DFT results

r²SCAN run on Ti3Co4Ga (R-3m) finished: intraband plasma frequency = 2.38 eV, Fermi-surface rms average of vF = 3.16 ×10⁵ m/s, product of electrical resistivity ρ and carrier mean free path λ = 29.0 ×10⁻¹⁶ Ω m², smallest principal plasma frequency = 2.29 eV, maximum Drude plasma frequency = 2.57 eV, resistivity–mean free path product along the best axis = 25.2 ×10⁻¹⁶ Ω m²
r²SCAN run on Mn5MoTi4 (P4/mmm) finished: intraband plasma frequency = 3.96 eV, Fermi-surface rms average of vF = 3.68 ×10⁵ m/s, product of electrical resistivity ρ and carrier mean free path λ = 12.7 ×10⁻¹⁶ Ω m², smallest principal plasma frequency = 2.17 eV, maximum Drude plasma frequency = 4.60 eV, resistivity–mean free path product along the best axis = 9.28 ×10⁻¹⁶ Ω m²
r²SCAN run on ScPd3Sn (Cmcm) finished: intraband plasma frequency = 4.69 eV, Fermi-surface rms average of vF = 5.82 ×10⁵ m/s, product of electrical resistivity ρ and carrier mean free path λ = 13.7 ×10⁻¹⁶ Ω m², smallest principal plasma frequency = 3.19 eV, maximum Drude plasma frequency = 5.37 eV, resistivity–mean free path product along the best axis = 10.7 ×10⁻¹⁶ Ω m²
r²SCAN run on Sn3Mn (Cmce) finished: intraband plasma frequency = 3.48 eV, Fermi-surface rms average of vF = 4.89 ×10⁵ m/s, product of electrical resistivity ρ and carrier mean free path λ = 21.9 ×10⁻¹⁶ Ω m², smallest principal plasma frequency = 3.28 eV, maximum Drude plasma frequency = 3.72 eV, resistivity–mean free path product along the best axis = 21.7 ×10⁻¹⁶ Ω m²
r²SCAN run on Pd6SrSiAs3 (P-6m2) finished: intraband plasma frequency = 3.25 eV, Fermi-surface rms average of vF = 3.42 ×10⁵ m/s, product of electrical resistivity ρ and carrier mean free path λ = 17.8 ×10⁻¹⁶ Ω m², smallest principal plasma frequency = 3.18 eV, maximum Drude plasma frequency = 3.38 eV, resistivity–mean free path product along the best axis = 15.7 ×10⁻¹⁶ Ω m²
r²SCAN run on Ti3Nb3Sn2 (Pmm2) finished: intraband plasma frequency = 2.91 eV, Fermi-surface rms average of vF = 2.26 ×10⁵ m/s, product of electrical resistivity ρ and carrier mean free path λ = 15.0 ×10⁻¹⁶ Ω m², smallest principal plasma frequency = 2.89 eV, maximum Drude plasma frequency = 2.95 eV, resistivity–mean free path product along the best axis = 14.3 ×10⁻¹⁶ Ω m²
r²SCAN run on NiAs-type PtSb (P63/mmc) finished: intraband plasma frequency = 6.51 eV, Fermi-surface rms average of vF = 8.59 ×10⁵ m/s, product of electrical resistivity ρ and carrier mean free path λ = 10.8 ×10⁻¹⁶ Ω m², smallest principal plasma frequency = 6.47 eV, maximum Drude plasma frequency = 6.53 eV, resistivity–mean free path product along the best axis = 10.7 ×10⁻¹⁶ Ω m²
r²SCAN run on Cu4TeSeS2 (I-4) finished: intraband plasma frequency = 3.96 eV, Fermi-surface rms average of vF = 4.03 ×10⁵ m/s, product of electrical resistivity ρ and carrier mean free path λ = 14.3 ×10⁻¹⁶ Ω m², smallest principal plasma frequency = 3.87 eV, maximum Drude plasma frequency = 4.15 eV, resistivity–mean free path product along the best axis = 13.3 ×10⁻¹⁶ Ω m²
r²SCAN run on Ga2Zn3Y2 (C2/m) finished: intraband plasma frequency = 4.44 eV, Fermi-surface rms average of vF = 6.21 ×10⁵ m/s, product of electrical resistivity ρ and carrier mean free path λ = 16.0 ×10⁻¹⁶ Ω m², smallest principal plasma frequency = 3.90 eV, maximum Drude plasma frequency = 4.91 eV, resistivity–mean free path product along the best axis = 13.4 ×10⁻¹⁶ Ω m²
r²SCAN run on MgCaBa (I4mm) finished: intraband plasma frequency = 2.98 eV, Fermi-surface rms average of vF = 4.20 ×10⁵ m/s, product of electrical resistivity ρ and carrier mean free path λ = 26.0 ×10⁻¹⁶ Ω m², smallest principal plasma frequency = 2.63 eV, maximum Drude plasma frequency = 3.14 eV, resistivity–mean free path product along the best axis = 23.1 ×10⁻¹⁶ Ω m²
r²SCAN run on SnTi2Mg (P4/mmm) finished: intraband plasma frequency = 2.49 eV, Fermi-surface rms average of vF = 2.72 ×10⁵ m/s, product of electrical resistivity ρ and carrier mean free path λ = 24.4 ×10⁻¹⁶ Ω m², smallest principal plasma frequency = 2.32 eV, maximum Drude plasma frequency = 2.80 eV, resistivity–mean free path product along the best axis = 17.1 ×10⁻¹⁶ Ω m²
r²SCAN run on ZnRh3Ti2 (P4/mmm) finished: intraband plasma frequency = 3.40 eV, Fermi-surface rms average of vF = 3.29 ×10⁵ m/s, product of electrical resistivity ρ and carrier mean free path λ = 14.9 ×10⁻¹⁶ Ω m², smallest principal plasma frequency = 1.61 eV, maximum Drude plasma frequency = 4.01 eV, resistivity–mean free path product along the best axis = 10.7 ×10⁻¹⁶ Ω m²
r²SCAN run on SnGa2Au4Sr (R-3m) finished: intraband plasma frequency = 5.54 eV, Fermi-surface rms average of vF = 9.76 ×10⁵ m/s, product of electrical resistivity ρ and carrier mean free path λ = 16.3 ×10⁻¹⁶ Ω m², smallest principal plasma frequency = 2.14 eV, maximum Drude plasma frequency = 6.61 eV, resistivity–mean free path product along the best axis = 11.7 ×10⁻¹⁶ Ω m²
r²SCAN run on PdNi9Cr2 (P4/mmm) finished: intraband plasma frequency = 3.10 eV, Fermi-surface rms average of vF = 2.01 ×10⁵ m/s, product of electrical resistivity ρ and carrier mean free path λ = 12.1 ×10⁻¹⁶ Ω m², smallest principal plasma frequency = 2.15 eV, maximum Drude plasma frequency = 3.48 eV, resistivity–mean free path product along the best axis = 10.1 ×10⁻¹⁶ Ω m²
r²SCAN run on YScCTe (P-6m2) finished: intraband plasma frequency = 1.99 eV, Fermi-surface rms average of vF = 4.73 ×10⁵ m/s, product of electrical resistivity ρ and carrier mean free path λ = 63.1 ×10⁻¹⁶ Ω m², smallest principal plasma frequency = 1.03 eV, maximum Drude plasma frequency = 2.32 eV, resistivity–mean free path product along the best axis = 46.8 ×10⁻¹⁶ Ω m²
r²SCAN run on Zr2GaP (P21/m) finished: intraband plasma frequency = 3.31 eV, Fermi-surface rms average of vF = 5.05 ×10⁵ m/s, product of electrical resistivity ρ and carrier mean free path λ = 24.2 ×10⁻¹⁶ Ω m², smallest principal plasma frequency = 2.95 eV, maximum Drude plasma frequency = 3.61 eV, resistivity–mean free path product along the best axis = 20.2 ×10⁻¹⁶ Ω m²
r²SCAN run on W4NbTa4 (I4/mmm) finished: intraband plasma frequency = 6.43 eV, Fermi-surface rms average of vF = 5.62 ×10⁵ m/s, product of electrical resistivity ρ and carrier mean free path λ = 7.45 ×10⁻¹⁶ Ω m², smallest principal plasma frequency = 5.96 eV, maximum Drude plasma frequency = 7.29 eV, resistivity–mean free path product along the best axis = 5.78 ×10⁻¹⁶ Ω m²
r²SCAN run on Al4Ru5Zr (P4/mmm) finished: intraband plasma frequency = 5.66 eV, Fermi-surface rms average of vF = 4.68 ×10⁵ m/s, product of electrical resistivity ρ and carrier mean free path λ = 8.97 ×10⁻¹⁶ Ω m², smallest principal plasma frequency = 4.16 eV, maximum Drude plasma frequency = 6.28 eV, resistivity–mean free path product along the best axis = 7.42 ×10⁻¹⁶ Ω m²
r²SCAN run on IrTi3O (I4/mcm) finished: intraband plasma frequency = 2.86 eV, Fermi-surface rms average of vF = 2.85 ×10⁵ m/s, product of electrical resistivity ρ and carrier mean free path λ = 18.9 ×10⁻¹⁶ Ω m², smallest principal plasma frequency = 2.44 eV, maximum Drude plasma frequency = 3.55 eV, resistivity–mean free path product along the best axis = 12.5 ×10⁻¹⁶ Ω m²
r²SCAN run on Ga3Cu2La2 (Cmcm) finished: intraband plasma frequency = 2.67 eV, Fermi-surface rms average of vF = 2.68 ×10⁵ m/s, product of electrical resistivity ρ and carrier mean free path λ = 20.8 ×10⁻¹⁶ Ω m², smallest principal plasma frequency = 2.50 eV, maximum Drude plasma frequency = 2.78 eV, resistivity–mean free path product along the best axis = 20.1 ×10⁻¹⁶ Ω m²
r2SCAN+rVV10 run on V3Te4Se2 (C2/m) finished: intraband plasma frequency = 2.37 eV, Fermi-surface rms average of vF = 3.99 ×10⁵ m/s, product of electrical resistivity ρ and carrier mean free path λ = 38.4 ×10⁻¹⁶ Ω m², smallest principal plasma frequency = 1.18 eV, maximum Drude plasma frequency = 3.05 eV, resistivity–mean free path product along the best axis = 24.2 ×10⁻¹⁶ Ω m²
r²SCAN run on Bi3TeO7 (C2221) finished: intraband plasma frequency = 1.39 eV, Fermi-surface rms average of vF = 2.93 ×10⁵ m/s, product of electrical resistivity ρ and carrier mean free path λ = 76.7 ×10⁻¹⁶ Ω m², smallest principal plasma frequency = 0.64 eV, maximum Drude plasma frequency = 2.22 eV, resistivity–mean free path product along the best axis = 30.2 ×10⁻¹⁶ Ω m²
r2SCAN+rVV10 run on MnAg5Te6 (C2/m) finished: intraband plasma frequency = 4.41 eV, Fermi-surface rms average of vF = 6.12 ×10⁵ m/s, product of electrical resistivity ρ and carrier mean free path λ = 16.8 ×10⁻¹⁶ Ω m², smallest principal plasma frequency = 4.06 eV, maximum Drude plasma frequency = 4.85 eV, resistivity–mean free path product along the best axis = 14.3 ×10⁻¹⁶ Ω m²
r2SCAN+rVV10 run on La4Sr2As3N2 (I4/mmm) finished: intraband plasma frequency = 1.98 eV, Fermi-surface rms average of vF = 4.08 ×10⁵ m/s, product of electrical resistivity ρ and carrier mean free path λ = 54.1 ×10⁻¹⁶ Ω m², smallest principal plasma frequency = 0.37 eV, maximum Drude plasma frequency = 2.41 eV, resistivity–mean free path product along the best axis = 36.6 ×10⁻¹⁶ Ω m²